Calculated properties

1. AuNb6Ta (Amm2, orthorhombic): optB86b-vdW density of states within about 0.2 eV of the Fermi level 0.844 states/eV per atom
2. Ti2TaSe4Te2 (P3m1, trigonal), (0001) biaxial strain, ε = +2%: rev-vdW-DF2 (remark: doubtful: the average over energy may be far from the value at the Fermi level itself, and can even change the other way) density of states within about 0.2 eV of the Fermi level 0.861 states/eV per atom
3. HfAlS2 (R-3m): DFT-PBEsol density of states within about 0.2 eV of the Fermi level 0.402 states/eV per atom, shear modulus (Hill average) 37.77 GPa, Young's modulus (Hill average) 89.90 GPa, elastic constant C11 106.8 GPa, elastic constant C12 22.83 GPa, elastic constant C13 1.53 GPa
4. Mo (Im-3m), +2.4% uniaxial strain along [001], other dimensions held: DFT-r2SCAN density of states within about 0.2 eV of the Fermi level 0.578 states/eV per atom, mean Fermi velocity 8.152 10⁵ m/s, uniaxial stress, positive in tension 11.08 GPa
5. YBaGe2 (Cmcm, orthorhombic): DFT-PBEsol density of states within about 0.2 eV of the Fermi level 0.743 states/eV per atom
6. BiTiCa2Se6 (R-3, rhombohedral): DFT-HSE06 (remark: doubtful: the average over energy may be far from the value at the Fermi level itself, and can even change the other way) density of states within about 0.2 eV of the Fermi level 0.482 states/eV per atom
7. Cu2AuGaSe4 (I-42m): DFT-PBEsol density of states within about 0.2 eV of the Fermi level 0.606 states/eV per atom
8. Cu2HgPbSeTe3 (Cm), on the lattice of Cu2HgGeSeTe3: DFT-HSE06 density of states within about 0.2 eV of the Fermi level 0.061 states/eV per atom
9. Nb2Se3 (P2_1/m, monoclinic): GFN1-xTB (tight binding) density of states within about 0.2 eV of the Fermi level 0.997 states/eV per atom
10. In3PdIrHf3 (P-6, hexagonal): DFT-HSE06 density of states within about 0.2 eV of the Fermi level 0.308 states/eV per atom
11. Bi3Sb2Se2 (C2/m, monoclinic), cell parameters taken from Bi3Sb2Te2: DFT-r2SCAN density of states within about 0.2 eV of the Fermi level 0.364 states/eV per atom
12. Mg3Ag2P2Se (P4/mmm): DFT-PBEsol density of states within about 0.2 eV of the Fermi level 0.384 states/eV per atom
13. MoReSe4 (Cmm2, orthorhombic): DFT-r2SCAN density of states within about 0.2 eV of the Fermi level 0.459 states/eV per atom
14. NiPd6Fe (P4/mmm, tetragonal): PBEsol+SOC density of states within about 0.2 eV of the Fermi level 1.271 states/eV per atom, largest spin moment on one atom 3.212 μB, largest orbital moment on one atom, in size 0.105 μB
15. ordered Ta0.5Nb0.5Sn2 (I422, tetragonal), (110) biaxial strain, ε = +3%: DFT-r2SCAN density of states within about 0.2 eV of the Fermi level 0.584 states/eV per atom, energy relative to the unstrained cell 26.88 meV/atom, mean in-plane stress, positive in tension 5.873 GPa
16. RuTa4 (I4/m, tetragonal): DFT-r2SCAN density of states within about 0.2 eV of the Fermi level 0.590 states/eV per atom, shear modulus (Hill average) 80.91 GPa, Young's modulus (Hill average) 217.3 GPa, elastic constant C11 320.8 GPa, elastic constant C12 170.1 GPa, elastic constant C13 188.2 GPa
17. PbZrPI (R3m): MS0 density of states within about 0.2 eV of the Fermi level 0.570 states/eV per atom, mean Fermi velocity 2.464 10⁵ m/s
18. Ag2PdSe (Cmcm, orthorhombic), cell parameters taken from PdAg2S: DFT-HSE06 density of states within about 0.2 eV of the Fermi level 0.084 states/eV per atom
19. Co5Cu (Cmmm, orthorhombic): PBEsol+SOC density of states within about 0.2 eV of the Fermi level 1.044 states/eV per atom, largest spin moment on one atom 1.719 μB, largest orbital moment on one atom, in size 0.088 μB
20. SrPd2O6 (P-31m): DFT-r2SCAN density of states within about 0.2 eV of the Fermi level 1.073 states/eV per atom, shear modulus (Hill average) 33.79 GPa, Young's modulus (Hill average) 90.96 GPa, elastic constant C11 184.2 GPa, elastic constant C12 108.8 GPa, elastic constant C13 67.48 GPa
21. Sc6Mg2O (Fm-3m, cubic), (110) biaxial strain, ε_∥ = -4.5%, ε_⊥ = 0: DFT-r2SCAN density of states within about 0.2 eV of the Fermi level 0.883 states/eV per atom, energy relative to the unstrained cell 48.04 meV/atom, mean in-plane stress, positive in tension -9.051 GPa
22. ZrV2 (P6/mmm): DFT-r2SCAN density of states within about 0.2 eV of the Fermi level 1.477 states/eV per atom
23. MoCr3B4 (Pm): DFT-PBEsol density of states within about 0.2 eV of the Fermi level 0.763 states/eV per atom
24. Ta3Mo5 (Imm2), at 2 GPa: DFT-r2SCAN density of states within about 0.2 eV of the Fermi level 0.470 states/eV per atom